Computed values

ThSiO4 [P21/c] | DFT-HSE06 | computed minimum direct band gap: 7.09 eV
GaAs doped with germanium to 3×10¹⁶ cm⁻³ and strained by +0.6% | VASP (r2SCAN) | E$_{b}$: 24.7 meV | ⟨r²⟩^(1/2): 3.82 nm | dopant freeze-out temperature: 103 K
Th2Sn [I4/mcm] | DFT-PBE | computed energy gap: 0.00 eV
Al₂LuO₆Y [No. 146] | DFT-r2SCAN | magnetic moment per atom: 0.00 μB/atom